Zn₃Sn₃Te₅Se (Cm); rVV10; B0 25 GPa
InGaTe2 (P3m1); PET-OMat-S+D3(BJ) (machine-learned potential); lowest zone-center optical phonon frequency (negative if imaginary) 19.84 cm^-1